According to r2SCAN ΔSCF, an In atom (neighbours O at 2.01, 2.07, 2.07, 2.24 and 2.44 Å; nearest metal Ga at 3.05 Å; 2.74 Å from the defect) at interstitial H (charge +1; as a hydroxyl; nearest metals Zn at 2.5 Å, Ga at 2.6 Å, In at 2.6 Å, In at 2.7 Å and In at 2.7 Å) in In-Ga-Zn oxide (amorphous, 2:3:1 metal atomic ratio) (remark: not checked against measurements; a learned potential made the glass; without the cell's charged background, about 0.2 eV higher per unit of positive charge) has an indium 3d core-level binding energy minus its mean value in the film without defects of 0.19 eV.
According to HSE06 ΔSCF on r2SCAN geometries, a metal with a share of the trapped electrons at interstitial H (charge -1; with two electrons trapped on metals) in amorphous oxide of In and Zn in the atomic ratio 1:2 (remark: not checked against measurements; a learned potential made the glass; without the cell's charged background, about 0.2 eV higher per unit of positive charge; most sites may ionize in a larger cell; most sites include a lasting rearrangement of the glass; most sites are probably less stable than at charge +1) has a mean In 3d core-level binding-energy shift over 32 In sites (relative to the In mean in the defect-free film) of -0.44 eV, a lowest In 3d binding energy shift among 32 In sites with respect to the In average in the defect-free film of -1.01 eV, a ΔBE(In 3d) relative to the In mean in the defect-free film (max of 32 In sites) of 0.27 eV, an In 3d ⟨ΔE_b⟩ over the 12 sites with bonds to 3 O (zero at the mean In binding energy of the film without defects) of -0.33 eV, an In 3d ⟨ΔE_b⟩ over the 16 sites with bonds to 4 O (zero at the mean In binding energy of the film without defects) of -0.53 eV and an In 3d ⟨ΔE_b⟩ over the 4 sites with bonds to 5 O (zero at the mean In binding energy of the film without defects) of -0.38 eV.